SnGe3SeTe3 (R3m, rhombohedral), neutral tellurium-site vacancy (next to 6 Ge), supercell of 32 atoms by sX-LDA => calculated largest energy gap near the Fermi level 0.486 eV, calculated energy of the lowest unoccupied state relative to the highest occupied state 0.486 eV
Hg3Te2Cl2 (I213, cubic) by HSE06 => calculated largest energy gap near the Fermi level 2.898 eV, calculated energy of the lowest unoccupied state relative to the highest occupied state 2.898 eV; vs measured: band gap 3.0 eV
Mg3BN3 (P4/mmm, tetragonal), indium substitutional on boron, sublattice concentration 1/8 by PBEsol => calculated largest energy gap near the Fermi level 0.502 eV, calculated energy of the lowest unoccupied state relative to the highest occupied state 0.174 eV
orthorhombic LaTaO4 by HSE06 => calculated largest energy gap near the Fermi level 5.045 eV, calculated energy of the lowest unoccupied state relative to the highest occupied state 5.045 eV